Computed values

[HSE06 on r²SCAN geometries] wurtzite CdSe (P6₃mc) in which 2.78% of the Cd sites hold Al, a dopant density of 4.9×10²⁰ cm⁻³, ordered neutral dopants, r2SCAN+rVV10 lattice parameters of the pristine host, spin-orbit coupling neglected (remark: not checked against measurements): penetration of the Fermi level into the conduction band of the impurity-free host with as many electrons in a uniform positive background = 1.124 eV
[LAK on r²SCAN geometries] MgZnO2 (Pmc2₁) with 12.5% Al substitution for Mg (2.6×10²¹ cm⁻³), ordered alloy supercell, periodic charge-neutral doping, pristine r2SCAN lattice constants, SOC not included (remark: not checked against measurements): penetration of the Fermi level into the conduction band of the impurity-free host with as many electrons in a uniform positive background = 1.561 eV
[TASK on r²SCAN geometries] GaAlAs2:Si (P-4m2, [Si] = 3.4×10²⁰ cm⁻³, 3.12% of Ga sites), ordered alloy supercell, periodic charge-neutral doping, pristine r2SCAN lattice constants, SOC not included (remark: not checked against measurements): Fermi energy measured from the bottom of the conduction band for rigid filling of the undoped host bands with as many electrons = 0.369 eV, Fermi-level DOS of the undoped crystal in the rigid-band approximation (RBA) at the same electron density n = 2.9e+21 per eV per cm³
[TASK on r²SCAN geometries] AlP (space group F-43m) doped with 3.8×10²⁰ cm⁻³ Te occupying 1.56% of the P sublattice, without spin-orbit coupling, periodic arrangement of neutral dopant atoms, undoped bulk r2SCAN cell dimensions (remark: not checked against measurements): Fermi energy measured from the bottom of the conduction band for rigid filling of the undoped host bands with as many electrons = 0.245 eV, Fermi-level DOS of the undoped crystal in the rigid-band approximation (RBA) at the same electron density n = 2.5e+21 per eV per cm³
[r2SCAN] α-Ga2O3 (R-3c) with F/(F+O) = 4.17% (2.6×10²¹ cm⁻³), without spin-orbit coupling, periodic arrangement of neutral dopant atoms, undoped bulk r2SCAN cell dimensions (remark: not checked against measurements): Fermi energy measured from the bottom of the conduction band for rigid filling of the undoped host bands with as many electrons = 1.804 eV, Fermi-level DOS of the undoped crystal in the rigid-band approximation (RBA) at the same electron density n = 3e+21 per eV per cm³
[LAK on r²SCAN+rVV10 geometries] γ-InSe (R3m) with Si on 3.12% of the In sites (5.3×10²⁰ cm⁻³), bulk layered crystal, periodic array of neutral dopants, site beside 3 Se and 1 In (in its layer's upper half, along z), at the undoped r2SCAN+rVV10 lattice, site symmetry 3m, no spin-orbit coupling (remark: not checked against measurements; another form is close in energy, and other methods may prefer it; the sampled k-points may miss some valleys): penetration of the Fermi level into the conduction band of the impurity-free host with as many electrons in a uniform positive background = 0.650 eV